HF adsorbed on hydroxylated monoclinic HfO$_2$($\bar{1}$11) with 2.3 × 10¹⁴ terminal and 2.3 × 10¹⁴ bridging OH per cm², coverage 0.76 per nm², intact by r2SCAN+rVV10 (remark: at best metastable, as a reacted form is lower in r2SCAN+rVV10) → shortest bond from adsorbate H to surface Hf 2.34 Å, shortest bond from adsorbate F to surface Hf 2.30 Å, shortest hydrogen bond (F-H···O, from the adsorbate's H to the acceptor) 1.55 Å, largest change in F-H bond length on adsorption 0.072 Å